{"compound": "ZrHf3Se8", "space_group": "C2/m, no. 12", "method": "hybrid DFT (HSE06)", "calculated band gap [eV]": 0.65}